compound, case, functional, remark, result
homogeneous gas reaction MoOCl3 + SiCl3 → MoOCl2 + SiCl4 (abstraction route), -, transition-state theory with Eckart tunneling on ωB97M-V//ωB97X-D3(BJ), "not checked against measurements; overstated, as the saddle lies below the reactants", base-10 logarithm of the high-pressure-limit probability of reaction per collision at 100 °C -0.3; base-10 logarithm of the high-pressure-limit probability of reaction per collision at 200 °C -1.5; base-10 logarithm of the high-pressure-limit probability of reaction per collision at 300 °C -2.4; base-10 logarithm of the high-pressure-limit probability of reaction per collision at 400 °C -3.0
reaction of Sb(N(CH3)2)3 with Al(CH3)3 in the gas phase to give Sb(N(CH3)2)2(CH3) and Al(N(CH3)2)(CH3)2, -, transition-state theory with Eckart tunneling on ωB97M-V//ωB97X-D3(BJ), "not checked against measurements; overstated, as the saddle lies below the reactants", base-10 logarithm of the high-pressure-limit probability of reaction per collision at 100 °C -5.9; base-10 logarithm of the high-pressure-limit probability of reaction per collision at 200 °C -6.1; base-10 logarithm of the high-pressure-limit probability of reaction per collision at 300 °C -6.2; base-10 logarithm of the high-pressure-limit probability of reaction per collision at 400 °C -6.2
gas-phase ligand exchange Ru(Me-amd)2(CO)2 + BH3 → RuH(Me-amd)(CO)2 + BH2N(C(CH3)(NCH3))(CH3), "Me-amd: N,N'-dimethylacetamidinate", transition-state theory with Eckart tunneling on ωB97M-V//ωB97X-D3(BJ), "not checked against measurements; in ωB97M-V at 300 °C it's limited by collisions, so only an upper bound; overstated, as the saddle lies below the reactants; the pair may be trapped as a complex", base-10 logarithm of the high-pressure-limit probability of reaction per collision at 300 °C 0.0; base-10 logarithm of the high-pressure-limit probability of reaction per collision at 400 °C -0.2
gas-phase reaction Al(CH3)3 + HOSiH2OSiH2OH → Al(OSiH2OSiH2OH)(CH3)2 + CH4, path: direct proton transfer from the second OH; second reactant: a molecular model of a pair of neighbouring silanols; surface modeled: silica, transition-state theory with Eckart tunneling on ωB97M-V//ωB97X-D3(BJ), "not checked against measurements; overstated, as the saddle lies below the reactants", base-10 logarithm of the high-pressure-limit probability of reaction per collision at 100 °C -2.6; base-10 logarithm of the high-pressure-limit probability of reaction per collision at 200 °C -3.4; base-10 logarithm of the high-pressure-limit probability of reaction per collision at 300 °C -3.9; base-10 logarithm of the high-pressure-limit probability of reaction per collision at 400 °C -4.2
"gas-phase oxidative addition Rh(hfac)(CO)2 + CH4 → RhH(hfac)(CH3)(CO)2, hfac = 1,1,1,5,5,5-hexafluoropentane-2,4-dionate", hfac: hexafluoroacetylacetonate, transition-state theory with Eckart tunneling on ωB97M-V//ωB97X-D3(BJ), this method missed its lab check on rates; may be far slower at low pressure, base-10 logarithm of the high-pressure-limit probability of reaction per collision at 100 °C -24.8; base-10 logarithm of the high-pressure-limit probability of reaction per collision at 200 °C -20.2; base-10 logarithm of the high-pressure-limit probability of reaction per collision at 300 °C -17.2; base-10 logarithm of the high-pressure-limit probability of reaction per collision at 400 °C -15.1
the gas-phase ligand exchange IrCl(CO)3 + SiH2Cl2 → IrH(CO)3 + SiHCl3, -, transition-state theory with Eckart tunneling on ωB97M-V//ωB97X-D3(BJ), not checked against measurements, base-10 logarithm of the high-pressure-limit probability of reaction per collision at 100 °C -9.6; base-10 logarithm of the high-pressure-limit probability of reaction per collision at 200 °C -8.9; base-10 logarithm of the high-pressure-limit probability of reaction per collision at 300 °C -8.4; base-10 logarithm of the high-pressure-limit probability of reaction per collision at 400 °C -8.0
gas-phase proton-transfer reaction Mo(CH3O)2F4 + CH3OH → Mo(CH3O)3F3 + HF, -, transition-state theory with Eckart tunneling on ωB97M-V//ωB97X-D3(BJ), this method missed its lab check on rates, base-10 logarithm of the high-pressure-limit probability of reaction per collision at 100 °C -11.7; base-10 logarithm of the high-pressure-limit probability of reaction per collision at 200 °C -10.4; base-10 logarithm of the high-pressure-limit probability of reaction per collision at 300 °C -9.6; base-10 logarithm of the high-pressure-limit probability of reaction per collision at 400 °C -9.0
gas-phase proton-transfer reaction IrHF5 + H2 → IrH2F4 + HF, -, transition-state theory with Eckart tunneling on ωB97M-V//ωB97X-D3(BJ), "this method missed its lab check on rates; one step's saddle wasn't found in DFT; needs a change of spin, so may be far slower; a far lower saddle may exist; a path in another spin may be far faster; strong spin-orbit coupling is left out", "log10 of the reaction probability per collision (100 °C, doublet path, high-pressure limit) -22.5; log10 of the reaction probability per collision (200 °C, doublet path, high-pressure limit) -18.6; log10 of the reaction probability per collision (300 °C, doublet path, high-pressure limit) -15.9; log10 of the reaction probability per collision (400 °C, doublet path, high-pressure limit) -13.9"
gas-phase proton-transfer reaction GaH2(C2H5) + H2 → GaH3 + C2H6, -, transition-state theory with Eckart tunneling on ωB97M-V//ωB97X-D3(BJ), this method missed its lab check on rates, base-10 logarithm of the high-pressure-limit probability of reaction per collision at 100 °C -20.8; base-10 logarithm of the high-pressure-limit probability of reaction per collision at 200 °C -17.3; base-10 logarithm of the high-pressure-limit probability of reaction per collision at 300 °C -15.0; base-10 logarithm of the high-pressure-limit probability of reaction per collision at 400 °C -13.3
gas-phase reaction Si(CH3)3(NHSi(CH3)3) + SiCl(OSiH3)3 → SiCl(CH3)3 + Si(CH3)3(NHSi(OSiH3)3), second reactant: a molecular model of a chloride; surface modeled: silica, transition-state theory with Eckart tunneling on ωB97M-V//ωB97X-D3(BJ), "not checked against measurements; part of the path wasn't followed, so the barrier may be higher", base-10 logarithm of the high-pressure-limit probability of reaction per collision at 100 °C -20.0; base-10 logarithm of the high-pressure-limit probability of reaction per collision at 200 °C -17.7; base-10 logarithm of the high-pressure-limit probability of reaction per collision at 300 °C -16.2; base-10 logarithm of the high-pressure-limit probability of reaction per collision at 400 °C -15.1
gas-phase ligand-exchange reaction NbH2F3 + SiH4 → NbH3F2 + SiH3F, -, transition-state theory with Eckart tunneling on ωB97M-V//ωB97X-D3(BJ), not checked against measurements, base-10 logarithm of the high-pressure-limit probability of reaction per collision at 100 °C -9.4; base-10 logarithm of the high-pressure-limit probability of reaction per collision at 200 °C -8.3; base-10 logarithm of the high-pressure-limit probability of reaction per collision at 300 °C -7.5; base-10 logarithm of the high-pressure-limit probability of reaction per collision at 400 °C -7.0
gas-phase silylation Ti(N(CH3)2)2Cl2 + Si2H6 → Ti(N(CH3)2)2(SiH3)Cl + SiH3Cl, -, transition-state theory with Eckart tunneling on ωB97M-V//ωB97X-D3(BJ), not checked against measurements, base-10 logarithm of the high-pressure-limit probability of reaction per collision at 100 °C -30.0; base-10 logarithm of the high-pressure-limit probability of reaction per collision at 200 °C -25.1; base-10 logarithm of the high-pressure-limit probability of reaction per collision at 300 °C -21.9; base-10 logarithm of the high-pressure-limit probability of reaction per collision at 400 °C -19.6